DFT results

At the r2SCAN on r2SCAN+rVV10 geometries level, an O atom (bonded to 2 H, and to Si of the surface) of intact adsorbed H2O on clean NiSi(010) (Pnma setting, b the shortest axis) (adsorbed at an areal density of 0.89/nm²) (remark: the thin slab distorts; the surface is metastable, as it has a lower form) shows a Bader charge of O (ground state) of -1.41 e, a Bader charge of O (with the core hole, counting its charge) of -1.01 e and an adsorbate's gain of Bader electrons with the core hole (which overstates the charge transfer) of 0.59.

At the r2SCAN on r2SCAN+rVV10 geometries level, a surface O atom (bonded to 2 Hf, and to Hf of the adsorbate; 0.6 Å below the adsorbate-free surface's top heavy atom) beside the adsorbed product of the step O-H* + (O)2Hf(NMe2)2* → (O)3Hf(NMe2)* + HNMe2 (earlier: Hf(NMe2)4 binds at O-H and loses NMe2 as HNMe2, then the grafted group loses NMe2 as HNMe2 to another O-H) on hydroxylated monoclinic HfO2(-111), with 2.3 terminal OH and 2.3 bridging OH per nm² (coverage 0.76 per nm²) (remark: the product may have lower forms) shows a Bader charge of O (ground state) of -1.32 e and a Bader charge of O (with the core hole, counting its charge) of -0.79 e.